Relaxed structures from a DFT study of CH3CH(CH3)O adsorbed on Pt(111)

They can include metastable forms and reference structures, such as a clean host or a free molecule. Learned potentials proposed many of the starting structures, and made any amorphous part.

A slab (C3H7OPt76), relaxed in rev-vdW-DF2 with the first 38 atoms held:
87
Lattice="12.1874 0 0 -6.0937 10.5546 0 0 0 25" pbc="T T F"
Pt 0 0 6
Pt 4.811 0.555 6
Pt 9.622 1.111 6
Pt 2.245 1.667 6
Pt 7.056 2.222 6
Pt -0.321 2.777 6
Pt 4.49 3.333 6
Pt 9.301 3.889 6
Pt 1.924 4.444 6
Pt 6.735 5 6
Pt -0.641 5.555 6
Pt 4.169 6.111 6
Pt -3.207 6.666 6
Pt 1.604 7.222 6
Pt 6.414 7.777 6
Pt -0.962 8.333 6
Pt 3.849 8.888 6
Pt -3.528 9.444 6
Pt 1.283 9.999 6
Pt 3.207 0.37 8.283
Pt 8.018 0.926 8.283
Pt 0.641 1.481 8.283
Pt 5.452 2.037 8.283
Pt 10.263 2.592 8.283
Pt 2.886 3.148 8.283
Pt 7.697 3.703 8.283
Pt 0.321 4.259 8.283
Pt 5.132 4.814 8.283
Pt -2.245 5.37 8.283
Pt 2.566 5.925 8.283
Pt 7.377 6.481 8.283
Pt 0 7.036 8.283
Pt 4.811 7.592 8.283
Pt -2.566 8.147 8.283
Pt 2.245 8.703 8.283
Pt -5.132 9.258 8.283
Pt -0.321 9.814 8.283
Pt 4.49 10.369 8.283
Pt 6.42 0.747 10.538
Pt 11.23 1.287 10.536
Pt 3.848 1.855 10.547
Pt 8.671 2.409 10.536
Pt 1.294 2.961 10.546
Pt -1.274 4.079 10.537
Pt 3.527 4.62 10.547
Pt 8.347 5.18 10.534
Pt 5.778 6.286 10.537
Pt -1.599 6.856 10.537
Pt 3.2 7.405 10.535
Pt -4.172 7.958 10.535
Pt 0.636 8.522 10.538
Pt 5.451 9.064 10.538
Pt -1.929 9.628 10.538
Pt 2.885 10.184 10.539
Pt 1.609 0.191 10.581
Pt 6.091 3.515 10.579
Pt 0.969 5.733 10.58
Pt 4.833 0.54 12.809
Pt 9.624 1.112 12.839
Pt 2.193 1.532 12.829
Pt 7.126 2.21 12.85
Pt -0.342 2.777 12.801
Pt 4.646 3.355 12.823
Pt 9.315 3.9 12.845
Pt 1.838 4.573 12.831
Pt 6.794 5.033 12.849
Pt 4.183 6.146 12.799
Pt -3.199 6.67 12.84
Pt 6.418 7.776 12.841
Pt 3.846 8.9 12.838
Pt -3.519 9.386 12.847
Pt 1.29 10.012 12.844
Pt 6.052 10.521 12.846
Pt -0.687 5.593 12.852
Pt 1.593 7.292 12.85
Pt -0.958 8.346 12.85
O 2.893 3.145 14.121
C 2.901 3.128 15.59
H 1.063 1.98 15.67
H 4.542 4.543 15.673
H 3.537 2.263 15.848
H 0.84 3.754 15.771
H 2.914 5.282 15.777
C 1.482 2.912 16.078
C 3.527 4.418 16.081
H 1.473 2.847 17.176
H 3.592 4.405 17.178

A slab (C3H7OPt76), relaxed in rev-vdW-DF2 with the first 38 atoms held:
87
Lattice="12.1874 0 0 -6.0937 10.5546 0 0 0 25" pbc="T T F"
Pt 0 0 6
Pt 4.811 0.555 6
Pt 9.622 1.111 6
Pt 2.245 1.667 6
Pt 7.056 2.222 6
Pt -0.321 2.777 6
Pt 4.49 3.333 6
Pt 9.301 3.889 6
Pt 1.924 4.444 6
Pt 6.735 5 6
Pt -0.641 5.555 6
Pt 4.169 6.111 6
Pt -3.207 6.666 6
Pt 1.604 7.222 6
Pt 6.414 7.777 6
Pt -0.962 8.333 6
Pt 3.849 8.888 6
Pt -3.528 9.444 6
Pt 1.283 9.999 6
Pt 3.207 0.37 8.283
Pt 8.018 0.926 8.283
Pt 0.641 1.481 8.283
Pt 5.452 2.037 8.283
Pt 10.263 2.592 8.283
Pt 2.886 3.148 8.283
Pt 7.697 3.703 8.283
Pt 0.321 4.259 8.283
Pt 5.132 4.814 8.283
Pt -2.245 5.37 8.283
Pt 2.566 5.925 8.283
Pt 7.377 6.481 8.283
Pt 0 7.036 8.283
Pt 4.811 7.592 8.283
Pt -2.566 8.147 8.283
Pt 2.245 8.703 8.283
Pt -5.132 9.258 8.283
Pt -0.321 9.814 8.283
Pt 4.49 10.369 8.283
Pt 1.63 0.183 10.54
Pt 6.41 0.759 10.528
Pt 11.24 1.291 10.537
Pt 3.852 1.855 10.538
Pt 8.66 2.409 10.539
Pt 1.29 2.961 10.54
Pt 6.09 3.534 10.54
Pt -1.283 4.059 10.521
Pt 3.531 4.639 10.54
Pt 8.34 5.189 10.54
Pt 0.966 5.746 10.549
Pt 5.767 6.31 10.54
Pt -1.596 6.854 10.548
Pt -4.162 7.968 10.543
Pt 0.648 8.527 10.535
Pt 5.463 9.072 10.535
Pt 2.906 10.189 10.528
Pt 3.173 7.408 10.61
Pt -1.894 9.598 10.611
Pt 0.035 0.023 12.836
Pt 4.824 0.632 12.848
Pt 9.656 1.149 12.835
Pt 2.267 1.689 12.846
Pt 7.066 2.279 12.838
Pt -0.295 2.769 12.838
Pt 4.5 3.37 12.843
Pt 9.291 3.904 12.837
Pt 1.945 4.455 12.824
Pt 6.738 5.034 12.838
Pt -0.668 5.475 12.774
Pt -3.207 6.687 12.825
Pt 6.437 7.805 12.846
Pt 3.908 8.944 12.844
Pt 1.333 10.111 12.774
Pt 4.204 6.131 12.852
Pt 1.671 7.295 12.887
Pt -0.949 8.424 12.888
Pt -3.525 9.476 12.858
O 0.344 7.819 14.488
H -0.466 5.926 14.88
C -0.079 6.829 15.447
H 1.905 5.979 15.613
H -2.064 7.678 15.614
C 1.128 6.407 16.264
C -1.218 7.411 16.265
H 1.549 7.275 16.794
H -0.88 8.314 16.796
H 0.833 5.648 17.003
H -1.564 6.673 17.003

A slab (C3H7OPt76), relaxed in rev-vdW-DF2 with the first 38 atoms held:
87
Lattice="12.1874 0 0 -6.0937 10.5546 0 0 0 25" pbc="T T F"
Pt 0 0 6
Pt 4.811 0.555 6
Pt 9.622 1.111 6
Pt 2.245 1.667 6
Pt 7.056 2.222 6
Pt -0.321 2.777 6
Pt 4.49 3.333 6
Pt 9.301 3.889 6
Pt 1.924 4.444 6
Pt 6.735 5 6
Pt -0.641 5.555 6
Pt 4.169 6.111 6
Pt -3.207 6.666 6
Pt 1.604 7.222 6
Pt 6.414 7.777 6
Pt -0.962 8.333 6
Pt 3.849 8.888 6
Pt -3.528 9.444 6
Pt 1.283 9.999 6
Pt 3.207 0.37 8.283
Pt 8.018 0.926 8.283
Pt 0.641 1.481 8.283
Pt 5.452 2.037 8.283
Pt 10.263 2.592 8.283
Pt 2.886 3.148 8.283
Pt 7.697 3.703 8.283
Pt 0.321 4.259 8.283
Pt 5.132 4.814 8.283
Pt -2.245 5.37 8.283
Pt 2.566 5.925 8.283
Pt 7.377 6.481 8.283
Pt 0 7.036 8.283
Pt 4.811 7.592 8.283
Pt -2.566 8.147 8.283
Pt 2.245 8.703 8.283
Pt -5.132 9.258 8.283
Pt -0.321 9.814 8.283
Pt 4.49 10.369 8.283
Pt 1.615 0.187 10.536
Pt 6.425 0.739 10.546
Pt 3.857 1.856 10.537
Pt 8.658 2.398 10.547
Pt 1.291 2.958 10.534
Pt -1.278 4.064 10.537
Pt 3.533 4.634 10.537
Pt 8.332 5.182 10.535
Pt 0.96 5.735 10.535
Pt 5.768 6.3 10.538
Pt -1.605 6.842 10.538
Pt 3.203 7.405 10.538
Pt -4.171 7.962 10.539
Pt 5.458 9.079 10.538
Pt -1.919 9.62 10.536
Pt 2.886 10.188 10.547
Pt 11.223 1.293 10.579
Pt 6.101 3.51 10.581
Pt 0.647 8.524 10.581
Pt 4.79 0.554 12.801
Pt 9.777 1.132 12.823
Pt 2.259 1.677 12.845
Pt 6.969 2.35 12.832
Pt -0.262 2.811 12.849
Pt 9.314 3.923 12.8
Pt 1.932 4.447 12.84
Pt -0.638 5.553 12.841
Pt -3.21 6.677 12.838
Pt 1.612 7.163 12.847
Pt 6.422 7.789 12.844
Pt -1.004 8.299 12.846
Pt 3.872 8.871 12.809
Pt -3.525 9.444 12.839
Pt 1.231 9.864 12.829
Pt -6.024 10.542 12.85
Pt 4.444 3.37 12.852
Pt 6.724 5.069 12.85
Pt 4.173 6.123 12.85
O 8.026 0.92 14.121
C 8.037 0.898 15.59
H 9.657 2.337 15.673
H 0.125 10.275 15.671
H 8.688 0.042 15.844
H 5.967 1.49 15.777
H 8.018 3.051 15.784
C 6.623 0.659 16.08
C 8.645 2.196 16.084
H 6.618 0.591 17.178
H 8.714 2.179 17.181

A slab (C3H7OPt76), relaxed in rev-vdW-DF2 with the first 38 atoms held:
87
Lattice="12.1874 0 0 -6.0937 10.5546 0 0 0 25" pbc="T T F"
Pt 0 0 6
Pt 4.811 0.555 6
Pt 9.622 1.111 6
Pt 2.245 1.667 6
Pt 7.056 2.222 6
Pt -0.321 2.777 6
Pt 4.49 3.333 6
Pt 9.301 3.889 6
Pt 1.924 4.444 6
Pt 6.735 5 6
Pt -0.641 5.555 6
Pt 4.169 6.111 6
Pt -3.207 6.666 6
Pt 1.604 7.222 6
Pt 6.414 7.777 6
Pt -0.962 8.333 6
Pt 3.849 8.888 6
Pt -3.528 9.444 6
Pt 1.283 9.999 6
Pt 3.207 0.37 8.283
Pt 8.018 0.926 8.283
Pt 0.641 1.481 8.283
Pt 5.452 2.037 8.283
Pt 10.263 2.592 8.283
Pt 2.886 3.148 8.283
Pt 7.697 3.703 8.283
Pt 0.321 4.259 8.283
Pt 5.132 4.814 8.283
Pt -2.245 5.37 8.283
Pt 2.566 5.925 8.283
Pt 7.377 6.481 8.283
Pt 0 7.036 8.283
Pt 4.811 7.592 8.283
Pt -2.566 8.147 8.283
Pt 2.245 8.703 8.283
Pt -5.132 9.258 8.283
Pt -0.321 9.814 8.283
Pt 4.49 10.369 8.283
Pt 6.424 0.735 10.534
Pt 11.238 1.288 10.536
Pt 3.849 1.851 10.536
Pt 8.667 2.4 10.539
Pt 1.283 2.955 10.536
Pt 6.095 3.51 10.542
Pt -1.28 4.067 10.541
Pt 3.526 4.625 10.54
Pt 8.339 5.173 10.529
Pt 0.964 5.735 10.544
Pt 5.774 6.286 10.534
Pt -1.598 6.848 10.546
Pt 3.208 7.404 10.54
Pt 5.458 9.068 10.541
Pt 2.896 10.179 10.537
Pt 1.628 0.161 10.592
Pt -4.161 7.967 10.568
Pt 0.641 8.513 10.55
Pt -1.924 9.622 10.561
Pt 12.175 0.009 12.836
Pt 4.845 0.6 12.805
Pt 9.631 1.115 12.836
Pt 2.251 1.696 12.832
Pt 7.076 2.231 12.836
Pt -0.312 2.776 12.838
Pt 4.503 3.349 12.838
Pt 9.313 3.879 12.838
Pt 1.933 4.447 12.84
Pt 6.739 4.998 12.836
Pt -0.628 5.54 12.838
Pt 4.17 6.112 12.835
Pt -3.208 6.619 12.806
Pt 1.622 7.216 12.842
Pt 6.398 7.761 12.818
Pt 3.854 8.891 12.839
Pt 1.308 10.008 12.833
Pt -0.927 8.325 12.852
Pt -3.525 9.456 12.931
H -1.408 8.483 14.717
O -3.414 9.077 14.9
H 4.593 0.386 15.225
C -2.187 8.901 15.517
C -1.577 10.193 16.04
H -2.683 6.872 16.081
H -0.569 10.021 16.444
C -2.309 7.791 16.554
H 3.872 0.058 16.828
H -1.333 7.588 17.017
H -3.019 8.098 17.337

A slab (C3H7OPt76), relaxed in rev-vdW-DF2 with the first 38 atoms held:
87
Lattice="12.1874 0 0 -6.0937 10.5546 0 0 0 25" pbc="T T F"
Pt 0 0 6
Pt 4.811 0.555 6
Pt 9.622 1.111 6
Pt 2.245 1.667 6
Pt 7.056 2.222 6
Pt -0.321 2.777 6
Pt 4.49 3.333 6
Pt 9.301 3.889 6
Pt 1.924 4.444 6
Pt 6.735 5 6
Pt -0.641 5.555 6
Pt 4.169 6.111 6
Pt -3.207 6.666 6
Pt 1.604 7.222 6
Pt 6.414 7.777 6
Pt -0.962 8.333 6
Pt 3.849 8.888 6
Pt -3.528 9.444 6
Pt 1.283 9.999 6
Pt 3.207 0.37 8.283
Pt 8.018 0.926 8.283
Pt 0.641 1.481 8.283
Pt 5.452 2.037 8.283
Pt 10.263 2.592 8.283
Pt 2.886 3.148 8.283
Pt 7.697 3.703 8.283
Pt 0.321 4.259 8.283
Pt 5.132 4.814 8.283
Pt -2.245 5.37 8.283
Pt 2.566 5.925 8.283
Pt 7.377 6.481 8.283
Pt 0 7.036 8.283
Pt 4.811 7.592 8.283
Pt -2.566 8.147 8.283
Pt 2.245 8.703 8.283
Pt -5.132 9.258 8.283
Pt -0.321 9.814 8.283
Pt 4.49 10.369 8.283
Pt 1.626 0.175 10.532
Pt 6.428 0.73 10.542
Pt 11.236 1.284 10.536
Pt 3.857 1.845 10.535
Pt 8.669 2.401 10.545
Pt 6.098 3.51 10.539
Pt -1.279 4.065 10.544
Pt 3.523 4.608 10.539
Pt 8.331 5.191 10.521
Pt 0.968 5.729 10.543
Pt 5.769 6.285 10.539
Pt -1.598 6.846 10.538
Pt 3.208 7.396 10.536
Pt -4.166 7.959 10.542
Pt 0.66 8.513 10.542
Pt 5.454 9.053 10.533
Pt -1.909 9.62 10.541
Pt 1.253 2.946 10.608
Pt 2.912 10.21 10.61
Pt 4.843 0.54 12.84
Pt 7.068 2.211 12.824
Pt 4.51 3.319 12.844
Pt 9.252 3.964 12.769
Pt 6.728 4.993 12.843
Pt -0.625 5.551 12.823
Pt 4.185 6.079 12.837
Pt -3.188 6.678 12.843
Pt 1.619 7.199 12.842
Pt 6.438 7.742 12.843
Pt -0.935 8.323 12.837
Pt 3.874 8.813 12.848
Pt -3.486 9.418 12.844
Pt -6.023 10.473 12.789
Pt 9.646 1.014 12.874
Pt 2.319 1.627 12.85
Pt -0.229 2.735 12.87
Pt 1.96 4.438 12.853
Pt 1.286 9.97 12.851
O 10.609 2.126 14.415
H 11.758 0.577 15.207
C 11.132 1.421 15.577
H 9.362 0.183 15.745
H 0.642 2.758 15.738
C 9.947 0.883 16.36
C -0.195 2.399 16.357
H 9.292 1.708 16.678
H -0.793 3.264 16.679
H 0.219 1.903 17.247
H 10.303 0.348 17.252
